First-principles data

| crystal | space group | system | method | remark | result | experimental value |
|---|---|---|---|---|---|---|
| vanadium dioxide (VO₂) | C2/m | - | r2SCAN meta-GGA | - | polycrystalline longitudinal sound velocity 7.471 km s⁻¹; aggregate shear-wave velocity V_S 3.957 km s⁻¹; Debye temperature from elastic wave velocities 606.3 K | VO2 (phase not stated): Debye temperature 700 K (powder, calorimetric, from heat capacity at 150 K, insulating phase) |
| Ca3YPt4 | I4/mmm | - | HSE06 hybrid DFT | without LO-TO splitting | top zone-centre optical mode 253 1/cm | - |
| TiCo₅ | F4̄3m | in the unit cell of HfCo₅ | r2SCAN meta-GGA | doubtful | avg. NN distance r_NN 2.501 Å; Ti-site bond length averaged over the 16 nearest neighbours 2.805 Å | - |
| Ti5C2N3 | Immm | +3% biaxial strain in the (001) plane | v2-sregTM | - | electronic density of states near the Fermi level (within about 0.2 eV) 0.362 states/eV per atom | - |